{"formula": "PdMoTa₂", "sg": "P4/mmm", "xc": "PET-MAD-S 1.6 (machine-learned potential)", "lowest Γ-point phonon frequency excluding acoustic modes (imaginary reported as negative) [cm-1]": 101.7}
{"formula": "InTi₂YC", "sg": "P4/mmm", "xc": "PBEsol+DMFT", "maximum long-time d-shell magnetic moment in the paramagnetic phase [μ_B]": 0.298, "largest unscreened (instantaneous) d-shell local moment [μ_B]": 1.611, "quasiparticle mass enhancement 1/Z": 1.322}
{"formula": "SnMg₂SiN₄", "sg": "I4̄2m", "case": "ε_[100] = -3%, uniaxial", "xc": "PBEsol", "remark": "without LO-TO splitting", "ω_max(Γ) [cm-1]": 780}
{"formula": "delafossite CuInO2", "sg": "R-3m", "case": "+2.4% shear strain between [11-20] and [1-100]", "xc": "PBEsol", "total energy per atom referenced to zero strain [meV atom⁻¹]": 1.229, "tangential stress [GPa]": 1.204}
{"formula": "Al₄ZnAs₄S", "sg": "R3m", "case": "in the unit cell of ZnGa₄As₄S", "xc": "PBEsol", "remark": "without LO-TO splitting", "ω_max(Γ) [cm-1]": 444}
{"formula": "Mo₂CrLi₃O₆", "sg": "C2/m", "xc": "r²SCAN", "remark": "not the ground state; doubtful", "enthalpy of formation [eV atom⁻¹]": -2.09}
{"formula": "MgS", "sg": "P4₂/mnm", "xc": "HISS", "theoretical direct band gap [eV]": 5.027}
{"formula": "ordered Sn₀.₃₇₅Ge₀.₂₅Si₀.₃₇₅", "sg": "P3m1", "case": "pressurized to 1 GPa", "xc": "HISS", "density of states N(E) averaged over approximately E_F ± 0.2 eV [states/eV per atom]": 0.082}
{"formula": "Ta₂BaS₆", "sg": "P3̄1m", "xc": "HSE12s", "m_e* [m0]": 0.85}
{"formula": "K₄H₄TeS₃", "sg": "P1", "xc": "r²SCAN", "polycrystalline transverse sound velocity [km/s]": 1.683, "Debye characteristic temperature from elastic data [K]": 195.9}
{"formula": "Cd4MgZnSe5Te", "sg": "Cm", "xc": "AM05", "remark": "doubtful: it includes the strain energy of another functional's geometry", "enthalpy of formation [eV atom⁻¹]": -0.62}
{"formula": "NiHfN2", "sg": "I41/amd", "xc": "PET-OMat-S (machine-learned potential)", "remark": "not the ground state", "isotropic shear modulus μ (Hill approximation) [GPa]": 64.12, "polycrystalline Young's modulus (Hill) [GPa]": 169.9, "elastic tensor component C11 [GPa]": 394.8, "elastic tensor component C12 [GPa]": 99.93, "elastic tensor component C13 [GPa]": 125.2, "elastic tensor component C33 [GPa]": 145.1}
{"formula": "ZrS₂", "sg": "P2₁/m", "xc": "HSE06", "atomic volume [A^3/atom]": 20.3}
{"formula": "half-Heusler PdZrGe", "xc": "PBEsol", "remark": "doubtful", "average high-frequency dielectric constant": 19.19, "orientation-averaged phonon thermal conductivity at 300 K [W/(m K)]": 18.20, "orientation-averaged phonon thermal conductivity at 300 K for isotopically pure material [W/(m K)]": 19.55, "zero-frequency electronic refractive index (directional average)": 4.381}
{"formula": "InK₄Br₅", "sg": "I4/m", "xc": "r²SCAN", "m_e* [m0]": 0.52}
{"formula": "AlSnMn", "sg": "P4₂/mmc", "case": "in the unit cell of MnGaAl", "xc": "PBEsol", "mean nearest-neighbour (NN) spacing [Å]": 2.475, "⟨d⟩ from the Sn site to its 6 NNs [Å]": 2.523}